According to r2SCAN+rVV10 with HSE06 band edges, a NdSb(100) contact on InGaSb2(001) [zincblende (100)] (remark: this method failed a lab check: a barrier's change between two metals on one substrate; 4f levels left out) has an electron barrier of 0.362 eV and a hole barrier of -0.249 eV.
At the r2SCAN+rVV10 with HSE06 band edges level, a Li(100) contact on cubic GaN(110) (remark: this method failed a lab check: a barrier's change between two metals on one substrate) shows an electron barrier of 0.967 eV and a hole barrier of 2.04 eV.
According to r2SCAN+rVV10 with HSE06 band edges, a CoSi(100) contact on BaBr2(100) (remark: this method failed a lab check: a barrier's change between two metals on one substrate) has an electron barrier of 2.34 eV and a hole barrier of 2.85 eV.
At the r2SCAN+rVV10 with HSE06 band edges level, P63/mmc Zr(10-11) on P42/mnm TiO2(110) (remark: this method failed a lab check: a barrier's change between two metals on one substrate) shows an electron barrier of 0.375 eV and a hole barrier of 3.00 eV.
According to r2SCAN with hybrid band edges, the Al0.9Si0.1O1.55–GaN interface (remark: a learned potential made the glass; this method failed a lab check: barrier for electrons) has an electron barrier of 2.67 eV.
At the r2SCAN+rVV10 with HSE06 band edges level, a PtSe2(0001) contact on InVO4(010) (remark: this method failed a lab check: a barrier's change between two metals on one substrate) shows an electron barrier of 0.445 eV and a hole barrier of 4.20 eV.
According to r2SCAN with hybrid band edges, the AlHoO3–GaN interface (remark: a learned potential made the glass; this method failed a lab check: barrier for electrons; 4f levels left out) has an electron barrier of 1.85 eV.
According to r2SCAN+rVV10 with HSE06 band edges, I4/mcm V5Si3(110) on P63mc PbI2(0001) [4H polytype] (remark: this method failed a lab check: a barrier's change between two metals on one substrate) has an electron barrier of 0.0428 eV and a hole barrier of 2.16 eV.
At the r2SCAN+rVV10 with HSE06 band edges level, a Ti2AlN(0001) contact on Ca2AsI(0001) (remark: this method failed a lab check: a barrier's change between two metals on one substrate) shows an electron barrier of 1.20 eV and a hole barrier of 0.900 eV.
According to r2SCAN+rVV10 with HSE06 band edges, a MgAu(111) contact on CaI2(0001) (remark: this method failed a lab check: a barrier's change between two metals on one substrate) has an electron barrier of 1.36 eV and a hole barrier of 2.92 eV.
According to r2SCAN+rVV10 with HSE06 band edges, β-YF3-type YF3(111) with a W(110) overlayer has an electron barrier of 3.70 eV.
According to r2SCAN+rVV10 with HSE06 band edges, a VH2(111) contact on Sr3BiN(110) (remark: this method failed a lab check: a barrier's change between two metals on one substrate) has an electron barrier of 0.938 eV.
At the r2SCAN+rVV10 with HSE06 band edges level, matlockite-type LaOCl(001) with a Sr(001) overlayer shows an electron barrier of 0.440 eV.
According to r2SCAN+rVV10 with HSE06 band edges, C2/m TaSb2(10-1) on Fm-3m Rb2TeCl6(111) (remark: this method failed a lab check: a barrier's change between two metals on one substrate) has an electron barrier of 1.26 eV and a hole barrier of 1.82 eV.
According to r2SCAN+rVV10 with HSE06 band edges, Fm-3m PaN(100) on F-43m BAs(110) (remark: this method failed a lab check: a barrier's change between two metals on one substrate) has an electron barrier of 1.56 eV and a hole barrier of 0.193 eV.
According to r2SCAN+rVV10 with HSE06 band edges, a ScS(100) contact on CeO2(110) (remark: this method failed a lab check: a barrier's change between two metals on one substrate) has an electron barrier of 0.710 eV and a hole barrier of 2.77 eV.
At the r2SCAN+rVV10 with HSE06 band edges level, scheelite-type HfGeO4(001) with a Cu(111) overlayer shows an electron barrier of 1.66 eV.
At the r2SCAN+rVV10 with HSE06 band edges level, an Ag(100) contact on Cu2SiSe3(010) (remark: this method failed a lab check: a barrier's change between two metals on one substrate) shows an electron barrier of 0.736 eV and a hole barrier of 0.677 eV.
According to r2SCAN with HSE06 band edges, Mo3Ge on Ge(110) has an electron barrier of 0.630 eV and a hole barrier of 0.0224 eV.
At the r2SCAN with HSE06 band edges level, the Ti2AlC/CdZnTe2(110) metal-semiconductor junction (remark: this method failed a lab check: a barrier's change between two contacts on one III–V crystal; this method failed a lab check: a barrier's change between two nitrides or other such compounds on Si or Ge) shows an electron barrier of 0.103 eV and a hole barrier of 1.37 eV.
At the r2SCAN+rVV10 with HSE06 band edges level, monolayer SnS on Sn(101) (remark: this method failed a lab check: a barrier's change between two contacts, against spectra) shows an electron barrier of 0.922 eV and a hole barrier of 1.22 eV.
According to r2SCAN+rVV10 with HSE06 band edges, a Zr(10-10) contact on RbLuS2(0001) (remark: this method failed a lab check: a barrier's change between two metals on one substrate) has an electron barrier of 2.97 eV and a hole barrier of 0.263 eV.
At the r2SCAN+rVV10 with HSE06 band edges level, a TaAs2(20-1) contact on CaO2(001) (remark: this method failed a lab check: a barrier's change between two metals on one substrate) shows an electron barrier of 3.40 eV and a hole barrier of 1.71 eV.
According to r2SCAN+rVV10 with HSE06 band edges, a TaNi2(112) contact on monoclinic Al2O3(100) (remark: this method failed a lab check: a barrier's change between two metals on one substrate) has an electron barrier of 1.97 eV and a hole barrier of 4.67 eV.